Simulation summary

formula; system; method; remark; result
F/C54-TiSi2(111) adlayer system with atomic F on the Si termination; supercell area of 1.36 nm²; r2SCAN+rVV10//rev-vdW-DF2; "not checked against measurements; the surface itself rearranges"; "average formation energy per adsorbate at a coverage of 4.4 nm⁻², relative to gas-phase F2 -4.16 eV; average formation energy per adsorbate at a coverage of 6.6 nm⁻², relative to gas-phase F2 -4.13 eV; average formation energy per adsorbate at a coverage of 8.8 nm⁻², relative to gas-phase F2 -4.15 eV"
Ru monomer on a pseudomorphic Pd monolayer supported on Ru(0001); -; transition-state theory on PBEsol with r2SCAN+rVV10's prefactor; "not checked against measurements; the added element's arrangement is assumed; only a scale, as the barrier is under 3 kT"; hopping rate per path in the easiest direction at 400 °C 1.6e+11 s⁻¹